Y4Bi2S9 [P-3c1] by r2SCAN+rVV10 shifted to the HSE06 gap => E_onset (direct absorption, α = 1/μm) 3.16 eV, computed onset energy in excess of the band gap E_g 0.29 eV, E_onset (direct absorption, α = 10/μm) 3.23 eV, direct optical absorption coefficient α at λ = 589 nm 0.00 per μm, ideal solar cell efficiency η (thickness L = 0.5 μm, direct absorption) 3.0 %
K2LiTl3Cl6 [C2/m] by r2SCAN+rVV10 shifted to the HSE06 gap => E_onset (direct absorption, α = 1/μm) 4.57 eV, computed onset energy in excess of the band gap E_g 0.34 eV, E_onset (direct absorption, α = 10/μm) 4.88 eV, direct optical absorption coefficient α at λ = 589 nm 0.00 per μm, ideal solar cell efficiency η (thickness L = 0.5 μm, direct absorption) 0.0 %
ZnInGaS4 [I-4] by r2SCAN shifted to the HSE06 gap => E_onset (direct absorption, α = 1/μm) 3.08 eV, computed onset energy in excess of the band gap E_g 0.02 eV, E_onset (direct absorption, α = 10/μm) 3.95 eV, direct optical absorption coefficient α at λ = 589 nm 0.00 per μm, ideal solar cell efficiency η (thickness L = 0.5 μm, direct absorption) 3.7 %
monoclinic Ca1 K2 S4 Th1 [P2/m, no. 10] by r2SCAN+rVV10 shifted to the HSE06 gap => E_onset (direct absorption, α = 1/μm) 3.77 eV, computed onset energy in excess of the band gap E_g 0.53 eV, E_onset (direct absorption, α = 10/μm) 4.17 eV, direct optical absorption coefficient α at λ = 589 nm 0.00 per μm, ideal solar cell efficiency η (thickness L = 0.5 μm, direct absorption) 0.8 %
NaAgGa2S4 [I-4] by r2SCAN shifted to the HSE06 gap => E_onset (direct absorption, α = 1/μm) 3.07 eV, computed onset energy in excess of the band gap E_g 0.13 eV, E_onset (direct absorption, α = 10/μm) 3.93 eV, direct optical absorption coefficient α at λ = 589 nm 0.00 per μm, ideal solar cell efficiency η (thickness L = 0.5 μm, direct absorption) 3.9 %
Cs2Sr3Br8 [C2/m] by r2SCAN+rVV10 shifted to the HSE06 gap => E_onset (direct absorption, α = 1/μm) 5.83 eV, computed onset energy in excess of the band gap E_g 0.16 eV, E_onset (direct absorption, α = 10/μm) 6.55 eV, direct optical absorption coefficient α at λ = 589 nm 0.00 per μm, ideal solar cell efficiency η (thickness L = 0.5 μm, direct absorption) 0.0 %
monoclinic Ca3 Hf1 Na2 O6 [C2/m, no. 12] by r2SCAN shifted to the HSE06 gap => E_onset (direct absorption, α = 1/μm) 6.13 eV, computed onset energy in excess of the band gap E_g 0.47 eV, E_onset (direct absorption, α = 10/μm) 6.26 eV, direct optical absorption coefficient α at λ = 589 nm 0.00 per μm, ideal solar cell efficiency η (thickness L = 0.5 μm, direct absorption) 0.0 %
monoclinic C14H10O6S [P21/m, no. 11] by r2SCAN+rVV10 shifted to the HSE06 gap => E_onset (direct absorption, α = 1/μm) 4.04 eV, computed onset energy in excess of the band gap E_g 0.17 eV, E_onset (direct absorption, α = 10/μm) 4.18 eV, direct optical absorption coefficient α at λ = 589 nm 0.00 per μm, ideal solar cell efficiency η (thickness L = 0.5 μm, direct absorption) 0.0 %
triclinic C12H17N3O7 [P-1, no. 2] by r2SCAN+rVV10 shifted to the HSE06 gap => E_onset (direct absorption, α = 1/μm) 3.25 eV, computed onset energy in excess of the band gap E_g 0.04 eV, E_onset (direct absorption, α = 10/μm) 3.40 eV, direct optical absorption coefficient α at λ = 589 nm 0.00 per μm, ideal solar cell efficiency η (thickness L = 0.5 μm, direct absorption) 2.5 %
monoclinic C5H6ClN3O3 [P21/c, no. 14] by r2SCAN+rVV10 shifted to the HSE06 gap => E_onset (direct absorption, α = 1/μm) 3.76 eV, computed onset energy in excess of the band gap E_g 0.07 eV, E_onset (direct absorption, α = 10/μm) 3.97 eV, direct optical absorption coefficient α at λ = 589 nm 0.00 per μm, ideal solar cell efficiency η (thickness L = 0.5 μm, direct absorption) 0.4 %
orthorhombic Br7 Cl5 Sr6 [Amm2, no. 38] by r2SCAN+rVV10 shifted to the HSE06 gap => E_onset (direct absorption, α = 1/μm) 6.18 eV, computed onset energy in excess of the band gap E_g 0.28 eV, E_onset (direct absorption, α = 10/μm) 6.89 eV, direct optical absorption coefficient α at λ = 589 nm 0.00 per μm, ideal solar cell efficiency η (thickness L = 0.5 μm, direct absorption) 0.0 %
tetragonal Cl4 Pb1 Zn1 [I41/amd, no. 141] by r2SCAN shifted to the HSE06 gap with spin–orbit coupling => E_onset (direct absorption, α = 1/μm) 4.36 eV, computed onset energy in excess of the band gap E_g 0.14 eV, E_onset (direct absorption, α = 10/μm) 4.41 eV, direct optical absorption coefficient α at λ = 589 nm 0.00 per μm, ideal solar cell efficiency η (thickness L = 0.5 μm, direct absorption) 0.0 %
CsMnGaF6 [Imma] by r2SCAN+U shifted to the HSE06 gap => E_onset (direct absorption, α = 1/μm) 5.60 eV, computed onset energy in excess of the band gap E_g 0.97 eV, E_onset (direct absorption, α = 10/μm) 8.69 eV, direct optical absorption coefficient α at λ = 589 nm 0.00 per μm, ideal solar cell efficiency η (thickness L = 0.5 μm, direct absorption) 0.0 %
KLiTlBr3 [P21/m] by r2SCAN+rVV10 shifted to the HSE06 gap => E_onset (direct absorption, α = 1/μm) 4.67 eV, computed onset energy in excess of the band gap E_g 0.25 eV, E_onset (direct absorption, α = 10/μm) 4.96 eV, direct optical absorption coefficient α at λ = 589 nm 0.00 per μm, ideal solar cell efficiency η (thickness L = 0.5 μm, direct absorption) 0.0 %
monoclinic manganese tungstate [P2/c, no. 13] by r2SCAN+U shifted to the HSE06 gap => E_onset (direct absorption, α = 1/μm) 3.48 eV, computed onset energy in excess of the band gap E_g 0.12 eV, E_onset (direct absorption, α = 10/μm) 3.61 eV, direct optical absorption coefficient α at λ = 589 nm 0.00 per μm, ideal solar cell efficiency η (thickness L = 0.5 μm, direct absorption) 1.3 %
monoclinic F8 Sc2 Sr1 [C2/m, no. 12] by r2SCAN shifted to the HSE06 gap => E_onset (direct absorption, α = 1/μm) 8.32 eV, computed onset energy in excess of the band gap E_g 0.21 eV, E_onset (direct absorption, α = 10/μm) 8.90 eV, direct optical absorption coefficient α at λ = 589 nm 0.00 per μm, ideal solar cell efficiency η (thickness L = 0.5 μm, direct absorption) 0.0 %
trigonal Ce1 Ga1 O6 Sb1 [P-31c, no. 163] by r2SCAN shifted to the HSE06 gap => E_onset (direct absorption, α = 1/μm) 3.46 eV, computed onset energy in excess of the band gap E_g 0.08 eV, E_onset (direct absorption, α = 10/μm) 3.83 eV, direct optical absorption coefficient α at λ = 589 nm 0.00 per μm, ideal solar cell efficiency η (thickness L = 0.5 μm, direct absorption) 1.4 %
triclinic C9H10CoO9 [P-1, no. 2] by r2SCAN+U+rVV10 shifted to the HSE06 gap => E_onset (direct absorption, α = 1/μm) 4.16 eV, computed onset energy in excess of the band gap E_g 0.48 eV, E_onset (direct absorption, α = 10/μm) 4.68 eV, direct optical absorption coefficient α at λ = 589 nm 0.00 per μm, ideal solar cell efficiency η (thickness L = 0.5 μm, direct absorption) 0.1 %
orthorhombic cesium peroxide [Immm, no. 71] by r2SCAN+rVV10 shifted to the HSE06 gap => E_onset (direct absorption, α = 1/μm) 3.69 eV, computed onset energy in excess of the band gap E_g 0.46 eV, E_onset (direct absorption, α = 10/μm) 4.38 eV, direct optical absorption coefficient α at λ = 589 nm 0.00 per μm, ideal solar cell efficiency η (thickness L = 0.5 μm, direct absorption) 1.2 %
Cs3VCl6·4H2O [Immm] by r2SCAN+U shifted to the HSE06 gap => E_onset (direct absorption, α = 1/μm) 6.10 eV, computed onset energy in excess of the band gap E_g 2.55 eV, E_onset (direct absorption, α = 10/μm) 6.38 eV, direct optical absorption coefficient α at λ = 589 nm 0.00 per μm, ideal solar cell efficiency η (thickness L = 0.5 μm, direct absorption) 0.0 %
monoclinic F1 Li5 O4 V1 [Cc, no. 9] by r2SCAN+U shifted to the HSE06 gap => E_onset (direct absorption, α = 1/μm) 3.13 eV, computed onset energy in excess of the band gap E_g 0.12 eV, E_onset (direct absorption, α = 10/μm) 5.93 eV, direct optical absorption coefficient α at λ = 589 nm 0.00 per μm, ideal solar cell efficiency η (thickness L = 0.5 μm, direct absorption) 1.6 %
monoclinic At2 Ba3 O2 [C2/m, no. 12] by r2SCAN shifted to the HSE06 gap with spin–orbit coupling => E_onset (direct absorption, α = 1/μm) 3.45 eV, computed onset energy in excess of the band gap E_g 0.09 eV, E_onset (direct absorption, α = 10/μm) 4.47 eV, direct optical absorption coefficient α at λ = 589 nm 0.00 per μm, ideal solar cell efficiency η (thickness L = 0.5 μm, direct absorption) 1.5 %
monoclinic C10H8N2O4 [C2/c, no. 15] by r2SCAN+rVV10 shifted to the HSE06 gap => E_onset (direct absorption, α = 1/μm) 3.70 eV, computed onset energy in excess of the band gap E_g 0.03 eV, E_onset (direct absorption, α = 10/μm) 3.70 eV, direct optical absorption coefficient α at λ = 589 nm 0.00 per μm, ideal solar cell efficiency η (thickness L = 0.5 μm, direct absorption) 0.6 %
monoclinic silver zinc phosphate [P21, no. 4] by r2SCAN shifted to the HSE06 gap => E_onset (direct absorption, α = 1/μm) 4.50 eV, computed onset energy in excess of the band gap E_g 0.61 eV, E_onset (direct absorption, α = 10/μm) 6.26 eV, direct optical absorption coefficient α at λ = 589 nm 0.00 per μm, ideal solar cell efficiency η (thickness L = 0.5 μm, direct absorption) 0.0 %